Computed values

Formula & Symmetry & System & Theory & Result \\
\hline
HgZn3SeTe3 & Pmm2 & +1.12% shear strain between [100] and [010] & Stillinger-Weber (force field) & energy relative to the unstrained cell 0.184 meV/atom; shear stress 0.186 GPa \\
rhombohedral ordered AlP0.5As0.5 & R3m & +2.25% biaxial strain in (0001), no Poisson relaxation & LDA & energy relative to the unstrained cell 12.79 meV/atom; mean in-plane stress, positive in tension 4.050 GPa \\
Ti3InN & Pm-3m & +3% uniaxial strain along [001] & SCAN & energy relative to the unstrained cell -3.868 meV/atom; uniaxial stress, positive in tension -1.170 GPa \\
half-Heusler ScPdSb & F-43m & (001) in-plane biaxial strain of +1.5% & LDA & energy relative to the unstrained cell 4.781 meV/atom; mean in-plane stress, positive in tension 2.507 GPa \\
wurtzite Si0.5Ge0.5 & - & +2.4% shear, axes [11-20] and [0001] & Tersoff (force field) & energy relative to the unstrained cell 1.960 meV/atom; shear stress 1.226 GPa \\
diamond (carbon) & - & +3% biaxial strain in (110), no Poisson relaxation & r2SCAN & energy relative to the unstrained cell 37.81 meV/atom; mean in-plane stress, positive in tension 33.55 GPa \\
zinc blende aluminum arsenide & - & (001) in-plane biaxial strain of -1.5% & PBEsol & energy relative to the unstrained cell 3.633 meV/atom; mean in-plane stress, positive in tension -1.690 GPa \\
rhombohedral TiAs2S6 & R3 & (0001) in-plane biaxial strain of -0.75% & rVV10 & energy relative to the unstrained cell 0.633 meV/atom; mean in-plane stress, positive in tension -0.561 GPa \\
cinnabar-type mercury selenide & - & (11-20) in-plane biaxial strain of +1.5% & r2SCAN+D3(BJ) & energy relative to the unstrained cell 1.776 meV/atom; mean in-plane stress, positive in tension 0.694 GPa \\
Mg3CdS4 & P-43m & -0.75% uniaxial strain along [001] & PET-OMAD-S (machine-learned potential) & energy relative to the unstrained cell 0.103 meV/atom; uniaxial stress, positive in tension -0.193 GPa \\
monoclinic YWN3 & Pm & +2.4% biaxial strain in (001), no Poisson relaxation & PET-OMat-S (machine-learned potential) & energy relative to the unstrained cell 14.36 meV/atom; mean in-plane stress, positive in tension 5.764 GPa \\
trigonal ordered Sn0.5Ge1.5C & P3m1 & +1.6% biaxial strain in (0001), no Poisson relaxation & PET-OMAD-S (machine-learned potential) & energy relative to the unstrained cell 6.098 meV/atom; mean in-plane stress, positive in tension 3.533 GPa \\